Calculated properties

Compound  Space group  Method  Volume per atom [Å³/atom]
Cr$_2$MnGe  Pmmn  r²SCAN  14.4